DFT results

Crystal  Case  Functional  Remark  Result
initially bare Cu(100), after adsorbing 7.9 Br per nm²  reaction Br(g) → Br(surface), 1.01 nm² cell  rev-vdW-DF2//r²SCAN+rVV10  r2SCAN+rVV10 missed its lab check  mean reaction energy (from zero up to this coverage) -3.07 eV
initially adsorbate-free monoclinic HfO2(-111) after uptake of 5.3 HCl per nm²  reaction HCl(g) → HCl(surface, split or whole), 1.31 nm² surface cell  HSE06//r²SCAN+rVV10  not checked against measurements; a rebuilt layer, which a real surface needn't reach  mean reaction energy (from zero up to this coverage) -1.38 eV; mean reaction energy (from 3.1 per nm² up to this coverage) -0.99 eV
monolayer Cl-terminated Si(111) (one Cl per top Si atom) after uptake of a further 5.2 Cl atoms per nm²  reaction Cl(g) → Cl(surface), 1.15 nm² surface cell  r²SCAN+rVV10  this method missed its lab check on metals; a rebuilt layer, which a real surface needn't reach  mean reaction energy (from zero up to this coverage) -2.46 eV
Al(110) + 6.7 Cl/nm² (adsorbed on the bare surface)  reaction Cl(g) → Cl(surface), 0.90 nm² surface cell  rev-vdW-DF2//r²SCAN+rVV10  r2SCAN+rVV10 missed its lab check  mean reaction energy (from zero up to this coverage) -3.70 eV